La2Pd4AuSn3 (P-4m2)
functional: DFT-r2SCAN
reflectance (450 nm): 38 %
reflectance (550 nm): 51 %
reflectance (633 nm): 52 %
reflectance (650 nm): 53 %

HfPtZn (P$\bar{6}$2m)
functional: DFT-r2SCAN
reflectance (450 nm): 55 %
reflectance (550 nm): 55 %
reflectance (633 nm): 48 %
reflectance (650 nm): 46 %

Hf$_2$NiPd$_3$ (P4mm)
functional: DFT-r2SCAN
reflectance (450 nm): 39 %
reflectance (550 nm): 39 %
reflectance (633 nm): 40 %
reflectance (650 nm): 40 %

La$_3$Ir$_2$Ge$_4$ (C2/m)
functional: DFT-r2SCAN
reflectance (450 nm): 43 %
reflectance (550 nm): 46 %
reflectance (633 nm): 50 %
reflectance (650 nm): 49 %

Sr$_2$Pd$_6$Ge (Fm$\bar{3}$m)
functional: DFT-r2SCAN
reflectance (450 nm): 41 %
reflectance (550 nm): 51 %
reflectance (633 nm): 49 %
reflectance (650 nm): 48 %

Ca$_5$YAu$_6$ (Immm)
functional: DFT-r2SCAN
reflectance (450 nm): 43 %
reflectance (550 nm): 38 %
reflectance (633 nm): 69 %
reflectance (650 nm): 72 %

Sr$_2$Ni$_4$Ga$_3$ (Cmce)
functional: DFT-r2SCAN
reflectance (450 nm): 49 %
reflectance (550 nm): 56 %
reflectance (633 nm): 59 %
reflectance (650 nm): 59 %

PrRhIn5 (P4/mmm)
functional: DFT-r2SCAN
reflectance (450 nm): 58 %
reflectance (550 nm): 61 %
reflectance (633 nm): 58 %
reflectance (650 nm): 58 %

La$_2$Pt$_3$ZnGa$_4$ (P$\bar{4}$m2)
functional: DFT-r2SCAN
reflectance (450 nm): 50 %
reflectance (550 nm): 55 %
reflectance (633 nm): 57 %
reflectance (650 nm): 58 %

Sc$_4$AuC$_2$P (P$\bar{6}$m2)
functional: DFT-r2SCAN
reflectance (450 nm): 54 %
reflectance (550 nm): 54 %
reflectance (633 nm): 51 %
reflectance (650 nm): 50 %

ScZrMn$_4$ (F$\bar{4}$3m)
functional: DFT-r2SCAN
reflectance (450 nm): 52 %
reflectance (550 nm): 52 %
reflectance (633 nm): 56 %
reflectance (650 nm): 56 %

Ba$_5$AgAu$_4$ (P4/mmm)
functional: DFT-r2SCAN
reflectance (450 nm): 35 %
reflectance (550 nm): 34 %
reflectance (633 nm): 36 %
reflectance (650 nm): 38 %

Ca$_2$CuSi (Amm2)
functional: DFT-r2SCAN
reflectance (450 nm): 36 %
reflectance (550 nm): 44 %
reflectance (633 nm): 48 %
reflectance (650 nm): 47 %

Y$_4$Ni$_3$Au (Pmm2)
functional: DFT-r2SCAN
reflectance (450 nm): 53 %
reflectance (550 nm): 57 %
reflectance (633 nm): 56 %
reflectance (650 nm): 56 %

Cu$_3$ZnGe (P$\bar{1}$)
functional: DFT-r2SCAN
reflectance (450 nm): 63 %
reflectance (550 nm): 70 %
reflectance (633 nm): 73 %
reflectance (650 nm): 73 %

Mg$_2$Zr$_2$C (R$\bar{3}$m)
functional: DFT-r2SCAN
reflectance (450 nm): 57 %
reflectance (550 nm): 67 %
reflectance (633 nm): 74 %
reflectance (650 nm): 74 %

SrAg$_2$In$_6$ (P4/mmm)
functional: DFT-r2SCAN
reflectance (450 nm): 81 %
reflectance (550 nm): 82 %
reflectance (633 nm): 82 %
reflectance (650 nm): 82 %

Sr$_3$W$_2$N$_6$ (I4/mmm)
functional: DFT-r2SCAN
reflectance (450 nm): 33 %
reflectance (550 nm): 29 %
reflectance (633 nm): 27 %
reflectance (650 nm): 27 %

Ba$_3$CaZn$_3$ (Cmcm)
functional: DFT-r2SCAN
reflectance (450 nm): 57 %
reflectance (550 nm): 61 %
reflectance (633 nm): 65 %
reflectance (650 nm): 66 %

Zr$_3$RhAl$_3$Ge$_2$ (P$\bar{6}$2m)
functional: DFT-r2SCAN
reflectance (450 nm): 48 %
reflectance (550 nm): 49 %
reflectance (633 nm): 54 %
reflectance (650 nm): 55 %

Mg$_{10}$Zn$_3$Ga$_3$ (P$\bar{6}$2m)
functional: DFT-r2SCAN
reflectance (450 nm): 82 %
reflectance (550 nm): 83 %
reflectance (633 nm): 81 %
reflectance (650 nm): 81 %

BaSrIn (Pnma)
functional: DFT-r2SCAN
reflectance (450 nm): 39 %
reflectance (550 nm): 53 %
reflectance (633 nm): 56 %
reflectance (650 nm): 57 %

Nb2AuGa3 (P63/mmc)
functional: DFT-r2SCAN
reflectance (450 nm): 49 %
reflectance (550 nm): 53 %
reflectance (633 nm): 53 %
reflectance (650 nm): 51 %

La$_2$YTe$_4$ (I$\bar{4}$2d)
functional: r²SCAN+rVV10
reflectance (450 nm): 37 %
reflectance (550 nm): 36 %
reflectance (633 nm): 30 %
reflectance (650 nm): 29 %